Eu2PdZn (Pmc2_1) by r2SCAN -> worst-axis ρ0λ 30.5 ×10⁻¹⁶ Ω m², spin polarization P of the electric current -28 %
BaYPdTe3 (Cmcm) by r²SCAN+rVV10 -> worst-axis ρ0λ 61.4 ×10⁻¹⁶ Ω m²
SrGa (P-1) by r2SCAN -> worst-axis ρ0λ 41.3 ×10⁻¹⁶ Ω m²
Ta2Nb8Rh (C2/m) by r2SCAN -> worst-axis ρ0λ 10.6 ×10⁻¹⁶ Ω m²
Sr2PdCu2 (C2/c) by r2SCAN -> worst-axis ρ0λ 29.7 ×10⁻¹⁶ Ω m²
Cr2IrB2 (Pnnm) by r2SCAN -> worst-axis ρ0λ 40.3 ×10⁻¹⁶ Ω m²
CsEuS2 (R-3m) by r²SCAN+rVV10 -> worst-axis ρ0λ 322 ×10⁻¹⁶ Ω m², spin polarization P of the electric current 100 %
ZrAsSe (Immm) by r2SCAN -> worst-axis ρ0λ 335 ×10⁻¹⁶ Ω m²
LaCo2SnN (Cmcm) by r2SCAN -> worst-axis ρ0λ 40.4 ×10⁻¹⁶ Ω m²
La3Pd2Sn7 (Cmmm) by r2SCAN -> worst-axis ρ0λ 53.5 ×10⁻¹⁶ Ω m²
YSc2S2 (R-3m) by r2SCAN -> worst-axis ρ0λ 25.2 ×10⁻¹⁶ Ω m², spin polarization P of the electric current 20 %
LaHf2Sn (Cmcm) by r2SCAN -> worst-axis ρ0λ 103 ×10⁻¹⁶ Ω m²
Zr4RhCu (P4/mmm) by r2SCAN -> worst-axis ρ0λ 27.2 ×10⁻¹⁶ Ω m²
La3PtSb (Pnma) by r²SCAN+rVV10 -> worst-axis ρ0λ 64.5 ×10⁻¹⁶ Ω m²
Sr3Cd8Ge4 (I4/mmm) by r2SCAN -> worst-axis ρ0λ 117 ×10⁻¹⁶ Ω m²
Ta6V7 (R-3m) by r2SCAN -> worst-axis ρ0λ 21.0 ×10⁻¹⁶ Ω m²
RbAm2SbS8 (Cm) by r²SCAN+rVV10 -> worst-axis ρ0λ 380 ×10⁻¹⁶ Ω m², spin polarization P of the electric current 100 %
Y4ZrIr5 (P4/mmm) by r2SCAN -> worst-axis ρ0λ 30.0 ×10⁻¹⁶ Ω m²
Ca2Ni3ZnGe4 (P-4m2) by r2SCAN -> worst-axis ρ0λ 19.5 ×10⁻¹⁶ Ω m²
Ca3Au4In (R-3m) by r2SCAN -> worst-axis ρ0λ 20.7 ×10⁻¹⁶ Ω m²
Ca2MgIn5 (I4/mmm) by r2SCAN -> worst-axis ρ0λ 14.6 ×10⁻¹⁶ Ω m²
Sc4GaCSb (Cmcm) by r2SCAN -> worst-axis ρ0λ 213 ×10⁻¹⁶ Ω m²
Fe3W4N8 (C2/m) by r2SCAN -> worst-axis ρ0λ 112 ×10⁻¹⁶ Ω m², spin polarization P of the electric current -48 %
Ca2PtSi2 (C2/m) by r2SCAN -> worst-axis ρ0λ 51.1 ×10⁻¹⁶ Ω m²
Ti3Rh2Pt (P4/mmm) by r2SCAN -> worst-axis ρ0λ 10.6 ×10⁻¹⁶ Ω m²
Zr2Fe (C2/m) by r2SCAN -> worst-axis ρ0λ 38.1 ×10⁻¹⁶ Ω m²
Mg2PtAu4 (I4/mmm) by r2SCAN -> worst-axis ρ0λ 54.0 ×10⁻¹⁶ Ω m²
Ca2ScPt3Ge4 (P-4m2) by r2SCAN -> worst-axis ρ0λ 25.6 ×10⁻¹⁶ Ω m²
Rh2Si (Pnma) by r2SCAN -> worst-axis ρ0λ 16.1 ×10⁻¹⁶ Ω m²
CrNiRhPt (Pmmm) by r2SCAN -> worst-axis ρ0λ 7.52 ×10⁻¹⁶ Ω m², spin polarization P of the electric current 50 %
ZrMnCoSi2 (I-4m2) by r2SCAN -> worst-axis ρ0λ 19.2 ×10⁻¹⁶ Ω m², spin polarization P of the electric current 50 %
Ba7RhAu4 (Cm) by r2SCAN -> worst-axis ρ0λ 47.3 ×10⁻¹⁶ Ω m²